{"compound": "thermal ALD of Mo on Mo(111) from Mo(C6H6)2, then NH3", "system": "doses: 10 Pa for 2 s then 100 Pa for 10 s, with 5 s purges", "method": "a mean-field microkinetic model on optB88-vdW//rev-vdW-DF2 (worse than guessing on published processes)", "remark": "this model missed its lab check; the model has no sink for the precursor's carbon, so any that stays limits growth; saturation is unsure, as dense layers rebuild the surface; no growth of Mo, with solid C favoured; that may be false, as this functional puts deposition too far uphill", "net Mo growth per cycle (100 °C) [atoms/nm²]": 0.00, "net Mo growth per cycle (200 °C) [atoms/nm²]": 0.00, "net Mo growth per cycle (300 °C) [atoms/nm²]": 0.00, "net Mo growth per cycle (400 °C) [atoms/nm²]": 0.00}
{"compound": "AB-type thermal ALD of MoSi2 on silicon-terminated hexagonal MoSi2(10-11) (A = Mo(C6H6)2, B = SiH3Cl)", "system": "doses: 10 Pa for 2 s then 100 Pa for 10 s, with 5 s purges", "method": "a mean-field microkinetic model on r²SCAN+rVV10//rev-vdW-DF2 (worse than guessing on published processes)", "remark": "this model missed its lab check; the model has no sink for the precursor's carbon, so any that stays limits growth; some by-products' volatility is assumed; no growth of MoSi2; that may be false, as this functional puts deposition too far uphill; the lack of growth may be false, as a ligand can't leave in the model", "net Mo growth per cycle (100 °C) [atoms/nm²]": 0.00, "net Si growth per cycle (100 °C) [atoms/nm²]": 0.00}
{"compound": "thermal ALD of Mo2N on Mo/N-terminated β-Mo2N(001) from MoH2Cp2, then (CH3)3CNH2", "system": "doses: 10 Pa for 2 s then 100 Pa for 10 s, with 5 s purges", "method": "a mean-field microkinetic model on optB88-vdW//rev-vdW-DF2 (worse than guessing on published processes)", "remark": "this model missed its lab check; the model lacks some of a nitride's states, so a lack of growth may be false; the precursor already loosens a ligand as it lands; the model has no sink for the precursor's carbon, so any that stays limits growth; no growth of Mo2N, with solid C favoured; that may be false, as this functional puts deposition too far uphill", "net Mo growth per cycle (100 °C) [atoms/nm²]": 0.00, "net N growth per cycle (100 °C) [atoms/nm²]": 0.00, "net Mo growth per cycle (200 °C) [atoms/nm²]": 0.00, "net N growth per cycle (200 °C) [atoms/nm²]": 0.00, "net Mo growth per cycle (300 °C) [atoms/nm²]": 0.00, "net N growth per cycle (300 °C) [atoms/nm²]": 0.00}